DFT results

formula; space group; system; theory; remark; result
tetragonal WGeSi(110) slab; I4mm; 9.2 Å film; DFT-PBEsol; -; "mean distance to the nearest neighbour 2.547 Å; distance between the film's outermost nuclei 7.270 Å; shortest distance between two atoms 2.493 Å"
Ta2O5; Cmmm; (110) surface, 11.1 Å film; DFT-PBE; -; "mean distance to the nearest neighbour 1.914 Å; distance between the film's outermost nuclei 9.581 Å; shortest distance between two atoms 1.839 Å"
Ge₂TeSe; -; free-standing 2D crystal; DFT-PBE; -; "mean distance to the nearest neighbour 2.612 Å; height between the outermost atoms 3.135 Å; lattice constant a 5.982 Å; lattice constant b 6.010 Å; mean distance from Se to its 3 nearest neighbours 2.605 Å; mean distance from Te to its 3 nearest neighbours 2.864 Å"
orthorhombic AgCuAl(100) slab; Imm2; 4.5 Å film; DFT (r2SCAN); -; "mean distance to the nearest neighbour 2.567 Å; distance between the film's outermost nuclei 3.164 Å; shortest distance between two atoms 2.489 Å"
tetragonal Ta₂NbC₃(001) slab; I4/mmm; 6.7 Å film; DFT-PBEsol; -; "mean distance to the nearest neighbour 2.152 Å; distance between the film's outermost nuclei 4.627 Å; shortest distance between two atoms 2.074 Å"
rhombohedral CdInAlO₄(112̄0) slab; R3m; 6.6 Å film; DFT-PBEsol; -; "mean distance to the nearest neighbour 1.960 Å; distance between the film's outermost nuclei 5.681 Å; shortest distance between two atoms 1.781 Å"
Ir3Rh; I4/mmm; (100) surface, 7.6 Å film; DFT-PBEsol; -; "mean distance to the nearest neighbour 2.628 Å; distance between the film's outermost nuclei 5.656 Å; shortest distance between two atoms 2.625 Å"
NbCrGe; P-62m; (10-10) surface, 5.8 Å film; DFT-PBEsol; doubtful; "mean distance to the nearest neighbour 2.514 Å; distance between the film's outermost nuclei 4.278 Å; shortest distance between two atoms 2.355 Å"
hexagonal Au₂AlSn(112̄0) slab; P6̄m2; 6.1 Å film; DFT-PBEsol; -; "mean distance to the nearest neighbour 2.637 Å; distance between the film's outermost nuclei 4.541 Å; shortest distance between two atoms 2.571 Å"
SiO2; Cc; (010) surface, 4.4 Å film; DFT (r2SCAN); -; "mean distance to the nearest neighbour 1.626 Å; distance between the film's outermost nuclei 2.233 Å; shortest distance between two atoms 1.607 Å"
monoclinic Hf₂ZrSe₆; C2/m; free-standing 2D crystal, 2 layers; PBE+D3(BJ); -; "mean distance to the nearest neighbour 2.672 Å; height between the outermost atoms 9.273 Å; mean spacing of the layers 6.088 Å"
CoCu2; I4/mmm; (001) surface, 22.0 Å film; DFT-PBEsol; -; "mean distance to the nearest neighbour 2.459 Å; distance between the film's outermost nuclei 20.14 Å; shortest distance between two atoms 2.459 Å"
orthorhombic GaAl₂NAs₂(100) slab; Imm2; 3.8 Å film; DFT-PBE; -; "mean distance to the nearest neighbour 2.036 Å; distance between the film's outermost nuclei 2.946 Å; shortest distance between two atoms 1.830 Å"
orthorhombic TiNbO₄(010) slab; Pnc2; 9.3 Å film; DFT-PBEsol; -; "mean distance to the nearest neighbour 1.864 Å; distance between the film's outermost nuclei 9.146 Å; shortest distance between two atoms 1.794 Å"
orthorhombic V₂RhCoGe₂(100) slab; Pmn2₁; 7.4 Å film; DFT-PBEsol; -; "mean distance to the nearest neighbour 2.320 Å; distance between the film's outermost nuclei 6.571 Å; shortest distance between two atoms 2.242 Å"
rhombohedral Sb; R-3m; (11-20) surface, 13.1 Å film; DFT-PBE; -; "mean distance to the nearest neighbour 2.883 Å; distance between the film's outermost nuclei 10.72 Å; shortest distance between two atoms 2.854 Å"